Computed values

Crystal, Symmetry, Functional, Result
Co3AuN, Pm-3m, r2SCAN, magnetization M 1.01 Bohr magnetons per atom
Cu2B3PS4, P1, PBE, enthalpy of formation -0.27 eV per atom
KNbWO6, Pm, r2SCAN, mean atomic volume 12.9 Å^3/atom
Li5Zn2P3, Imm2, LAK, enthalpy of formation -0.68 eV per atom